DFT results

According to HSE06 hybrid DFT, SrGe₂O₅ (space group C2/c) has a theoretical minimum direct band gap of 4.85 eV.

According to r2SCAN+rVV10, YScB₂O₆ (space group R3̄) has a cell volume per atom of 10.8 Å3/atom.

At the phonons alone in r2SCAN, at 300 K level, Sn₅Au₃Na₂ (space group Cmc2₁) shows an electron λ_mfp (300 K, r2SCAN) of 7.5 nm.

At the r2SCAN meta-GGA level, Ni₅Fe₃ (space group Cmmm) shows a cell volume per atom of 11.0 Å3/atom.

According to HSEsol, ReO3-type calcium hexafluorozirconate has a heat of formation of -4.04 eV per atom.

At the r2SCAN meta-GGA level, RuGaO₄ (space group P2₁/c) shows a heat of formation of -1.47 eV per atom.

According to r2SCAN meta-GGA, DyLa₃ (space group I4/mmm) has an incompressibility of 27 GPa.

At the r2SCAN+rVV10 level, YCaSi₂ (space group Pmmn) shows a magnetic moment of 0.00 μB per atom.

According to r2SCAN meta-GGA, Sc5TeS5 (space group C2/m) has a cell volume per atom of 20.7 Å3/atom.

At the r2SCAN meta-GGA level, In₃AuZr₄ (space group P4/mmm) shows a heat of formation of -0.47 eV per atom.

At the r2SCAN meta-GGA level, Fe₂DyB₂ (space group Fddd) shows a cell volume per atom of 12.2 Å3/atom.

At the G0W0 from r2SCAN level, β-V₃S shows a G0W0 electron lifetime at 2 eV of 4.9 fs, a G0W0 electron inelastic scattering length at 2 eV of 0.5 nm, a G0W0 electron inelastic scattering length at 5 eV of 0.3 nm, a τ_h at 2 eV (G₀W₀) of 5.9 fs and an inelastic mean free path (IMFP) of 2 eV holes from G₀W₀ of 0.6 nm.

According to r2SCAN meta-GGA, the AlSc₃N₂(202̄1) surface (space group P6₃/mmc) has a γ_surf of 1.50 J/m².

At the r2SCAN meta-GGA level, the In₂RhEu(010) surface (space group Cmcm) shows a γ_surf of 0.84 J/m².

According to r2SCAN meta-GGA, HgBeTe2 (space group I-42d) has a κ_L along a at 300 K (BTE, r2SCAN) of 1.71 W/m-K, a lattice thermal cond. κ_latt ∥ b (T = 300 K, r2SCAN, Boltzmann eq.) of 1.71 W/m-K, a lattice thermal conductivity κ_L in the c direction at 300 K from the phonon BTE with the r2SCAN functional of 1.56 W/m-K, a r2SCAN BTE mean free path Λ_50 at 50% thermal conductivity accumulation at 300 K of 127.3 nm, a Tr(κ_L)/3 of the isotopically pure material at 300 K (BTE, r2SCAN functional) of 1.66 W/m-K and a 4-phonon to total scattering rate ratio for heat-carrying modes (phonon BTE, r2SCAN, 300 K) of 22.5 %.

At the r2SCAN+rVV10 level, the Sn₂Mg₂As₃P(100) surface (space group C2) shows a γ_surf of 0.87 J/m².